Simulation summary

According to harmonic transition-state theory on optB88-vdW//rev-vdW-DF2, the reaction SiHN(CH3)2* → N(CH3)2* + SiH* on Co/Si-terminated CoSi(100) (remark: the same calculation in rev-vdW-DF2 missed its lab check on barriers) has a log10 of the forward rate constant in s⁻¹ (200 °C) of 3.9, a log10 of the forward rate constant in s⁻¹ (300 °C) of 5.6, a log10 of the forward rate constant in s⁻¹ (400 °C) of 6.8 and a log10 of the backward rate constant in s⁻¹ (300 °C, per site at unit coverages) of 6.3.